Relaxed structures from a DFT study of the step H2 → H* + H* (H2 dissociates at a bond to H) on Mo(110), with half a layer of O in threefold hollows (2×1)

They can include metastable forms, forms that only their symmetry keeps from distorting, and reference structures, such as a clean host or a free molecule. Many lattices were held, and may come from another functional. Learned potentials proposed many of the starting structures, and made any amorphous part.

A slab (2 H, 64 Mo and 8 O atoms), relaxed in r2SCAN+rVV10 with the first 32 atoms held:
74
Lattice="10.8912 0 0 -3.6304 10.2683 0 0 0 18" pbc="T T F"
Mo 0.908 1.284 4.75
Mo 3.63 1.284 4.75
Mo 6.353 1.284 4.75
Mo 9.076 1.284 4.75
Mo 0 3.851 4.75
Mo 2.723 3.851 4.75
Mo 5.446 3.851 4.75
Mo 8.168 3.851 4.75
Mo -0.908 6.418 4.75
Mo 1.815 6.418 4.75
Mo 4.538 6.418 4.75
Mo 7.261 6.418 4.75
Mo -1.815 8.985 4.75
Mo 0.908 8.985 4.75
Mo 3.63 8.985 4.75
Mo 6.353 8.985 4.75
Mo 0 0 6.973
Mo 2.723 0 6.973
Mo 5.446 0 6.973
Mo 8.168 0 6.973
Mo -0.908 2.567 6.973
Mo 1.815 2.567 6.973
Mo 4.538 2.567 6.973
Mo 7.261 2.567 6.973
Mo -1.815 5.134 6.973
Mo 0.908 5.134 6.973
Mo 3.63 5.134 6.973
Mo 6.353 5.134 6.973
Mo -2.723 7.701 6.973
Mo 0 7.701 6.973
Mo 2.723 7.701 6.973
Mo 5.446 7.701 6.973
Mo 0.901 1.292 9.231
Mo 3.61 1.301 9.173
Mo 6.351 1.29 9.235
Mo 9.054 1.301 9.169
Mo -0.007 3.855 9.225
Mo 2.709 3.868 9.182
Mo 5.44 3.855 9.235
Mo 8.152 3.865 9.164
Mo -0.916 6.423 9.22
Mo 1.803 6.435 9.186
Mo 4.533 6.422 9.238
Mo 7.245 6.432 9.164
Mo -1.824 8.993 9.226
Mo 0.888 9.002 9.177
Mo 3.629 8.989 9.238
Mo 6.333 9.003 9.17
Mo 5.317 0.092 11.378
Mo 10.767 0.08 11.376
Mo 1.834 2.55 11.445
Mo 7.286 2.528 11.438
Mo 4.424 2.646 11.38
Mo 9.871 2.662 11.365
Mo 0.902 5.107 11.44
Mo 6.381 5.101 11.428
Mo 3.532 5.205 11.406
Mo 8.968 5.237 11.352
Mo -0.03 7.684 11.426
Mo 5.468 7.671 11.427
Mo 2.607 7.791 11.411
Mo 8.051 7.789 11.363
Mo 4.558 10.231 11.435
Mo -0.909 10.263 11.432
H 2.321 6.086 12.53
H 1.396 8.666 12.53
O 1.285 0.926 12.57
O 6.767 0.914 12.574
O 0.384 3.464 12.581
O 5.846 3.474 12.566
O -0.522 6.038 12.583
O 4.994 6.038 12.578
O -1.441 8.637 12.571
O 4.099 8.613 12.591

A slab (2 H, 64 Mo and 8 O atoms), relaxed in rev-vdW-DF2 with the first 32 atoms held:
74
Lattice="10.8912 0 0 -3.6304 10.2683 0 0 0 18" pbc="T T F"
Mo 0.908 1.284 4.75
Mo 3.63 1.284 4.75
Mo 6.353 1.284 4.75
Mo 9.076 1.284 4.75
Mo 0 3.851 4.75
Mo 2.723 3.851 4.75
Mo 5.446 3.851 4.75
Mo 8.168 3.851 4.75
Mo -0.908 6.418 4.75
Mo 1.815 6.418 4.75
Mo 4.538 6.418 4.75
Mo 7.261 6.418 4.75
Mo -1.815 8.985 4.75
Mo 0.908 8.985 4.75
Mo 3.63 8.985 4.75
Mo 6.353 8.985 4.75
Mo 0 0 6.973
Mo 2.723 0 6.973
Mo 5.446 0 6.973
Mo 8.168 0 6.973
Mo -0.908 2.567 6.973
Mo 1.815 2.567 6.973
Mo 4.538 2.567 6.973
Mo 7.261 2.567 6.973
Mo -1.815 5.134 6.973
Mo 0.908 5.134 6.973
Mo 3.63 5.134 6.973
Mo 6.353 5.134 6.973
Mo -2.723 7.701 6.973
Mo 0 7.701 6.973
Mo 2.723 7.701 6.973
Mo 5.446 7.701 6.973
Mo 0.899 1.292 9.228
Mo 3.609 1.302 9.169
Mo 6.349 1.29 9.231
Mo 9.053 1.303 9.164
Mo -0.009 3.855 9.22
Mo 2.707 3.869 9.178
Mo 5.438 3.855 9.233
Mo 8.15 3.867 9.16
Mo -0.916 6.423 9.215
Mo 1.802 6.436 9.182
Mo 4.53 6.423 9.234
Mo 7.243 6.433 9.16
Mo -1.825 8.993 9.223
Mo 0.888 9.003 9.173
Mo 3.628 8.989 9.232
Mo 6.332 9.004 9.165
Mo 8.965 5.245 11.349
Mo 2.713 0 11.423
Mo 5.312 0.101 11.375
Mo 10.763 0.088 11.37
Mo 7.276 2.535 11.425
Mo 1.824 2.557 11.434
Mo 4.42 2.652 11.378
Mo 9.868 2.67 11.36
Mo 0.892 5.115 11.43
Mo 6.374 5.108 11.418
Mo 3.535 5.207 11.398
Mo -0.038 7.692 11.417
Mo 5.459 7.678 11.418
Mo 2.609 7.795 11.403
Mo 8.046 7.797 11.36
Mo 4.547 10.237 11.422
H 2.315 6.088 12.526
H 1.39 8.666 12.528
O 1.288 0.929 12.572
O 6.771 0.919 12.578
O 0.388 3.469 12.584
O 5.851 3.479 12.57
O -0.521 6.043 12.587
O 4.996 6.042 12.58
O -1.44 8.639 12.575
O 4.1 8.618 12.594

A slab (2 H, 64 Mo and 8 O atoms), relaxed in PBEsol with the first 32 atoms held:
74
Lattice="10.8912 0 0 -3.6304 10.2683 0 0 0 18" pbc="T T F"
Mo 0.908 1.284 4.75
Mo 3.63 1.284 4.75
Mo 6.353 1.284 4.75
Mo 9.076 1.284 4.75
Mo 0 3.851 4.75
Mo 2.723 3.851 4.75
Mo 5.446 3.851 4.75
Mo 8.168 3.851 4.75
Mo -0.908 6.418 4.75
Mo 1.815 6.418 4.75
Mo 4.538 6.418 4.75
Mo 7.261 6.418 4.75
Mo -1.815 8.985 4.75
Mo 0.908 8.985 4.75
Mo 3.63 8.985 4.75
Mo 6.353 8.985 4.75
Mo 0 0 6.973
Mo 2.723 0 6.973
Mo 5.446 0 6.973
Mo 8.168 0 6.973
Mo -0.908 2.567 6.973
Mo 1.815 2.567 6.973
Mo 4.538 2.567 6.973
Mo 7.261 2.567 6.973
Mo -1.815 5.134 6.973
Mo 0.908 5.134 6.973
Mo 3.63 5.134 6.973
Mo 6.353 5.134 6.973
Mo -2.723 7.701 6.973
Mo 0 7.701 6.973
Mo 2.723 7.701 6.973
Mo 5.446 7.701 6.973
Mo 3.609 1.302 9.145
Mo 9.054 1.303 9.142
Mo 8.151 3.867 9.137
Mo 7.244 6.433 9.137
Mo 0.888 9.003 9.149
Mo 6.332 9.004 9.142
Mo 0.898 1.293 9.2
Mo 6.348 1.291 9.202
Mo -0.01 3.856 9.192
Mo 2.708 3.868 9.153
Mo 5.437 3.856 9.204
Mo -0.918 6.424 9.188
Mo 1.802 6.436 9.157
Mo 4.529 6.423 9.205
Mo -1.826 8.995 9.197
Mo 3.627 8.99 9.203
Mo 5.318 0.104 11.323
Mo 10.77 0.089 11.319
Mo 4.426 2.655 11.326
Mo 9.874 2.673 11.308
Mo 3.541 5.209 11.344
Mo 8.97 5.249 11.298
Mo 2.616 7.799 11.35
Mo 8.051 7.799 11.31
Mo 7.272 2.533 11.374
Mo 1.822 2.553 11.382
Mo 0.888 5.112 11.379
Mo 6.371 5.107 11.368
Mo -0.042 7.689 11.369
Mo 5.457 7.676 11.368
Mo 4.543 10.236 11.371
Mo -0.92 10.265 11.373
H 2.308 6.099 12.436
H 1.383 8.677 12.44
O 1.294 0.926 12.508
O 6.777 0.916 12.512
O 0.397 3.464 12.519
O 5.857 3.477 12.505
O -0.513 6.038 12.525
O 4.996 6.039 12.515
O -1.436 8.636 12.513
O 4.1 8.614 12.529
